First-principles data

Task: estimate the DFT (r2SCAN) result for an In atom (neighbours O at 2.08, 2.10, 2.13, 2.23 and 2.27 Å; nearest metal Ga at 3.04 Å; 2.17 Å from the defect) at an O vacancy (charge +1; the missing O was bonded to 3 In and 1 Zn; nearest metals Zn at 1.8 Å, In at 2.2 Å, In at 2.4 Å, In at 2.5 Å and Zn at 3.0 Å) in glassy InGaZnO4 (remark: a learned potential made the glass; this form is never the stable one in HSE06).
Answer: integrated s spin density within the atom's PAW sphere 0.022 electrons, p-projected spin density integrated over the atomic PAW sphere 0.029 electrons and d-orbital spin population in the atom's PAW sphere 0.015 electrons